DFT results

Q: What does PBE0-D3(BJ) give for gaseous AuCl(thf) (thf: tetrahydrofuran)?
A: The permanent dipole moment is 9.06 D, the E_HOMO is -6.85 eV, the calculated ΔE_HOMO-LUMO is 5.98 eV, the zero-point vibrational energy (ZPVE) is 316.2 kJ/mol, the standard molar entropy S°_m(298 K) is 399 J/(mol K) and the wavenumber of the strongest IR-active mode in the harmonic approximation is 941 cm⁻¹.